With DFT (PBEsol), we obtain for FeAg8 in No. 139 a formation energy of 0.16 eV per atom. With rev-vdW-DF2, we obtain for MgZrRuRh in No. 215 (remark: doubtful: it includes the strain energy of another functional's geometry) a formation energy of -0.52 eV per atom. With SevenNet-l3i5 (machine-learned potential), we obtain for Nb3S5Se in P3m1 (remark: doubtful: it includes the strain energy of another functional's geometry) a formation energy of -0.97 eV per atom. Calculations on Sc4SnBiTe2 in No. 10 with DFT-LDA (remark: doubtful: it includes the strain energy of another functional's geometry) yield a formation energy of -1.01 eV per atom.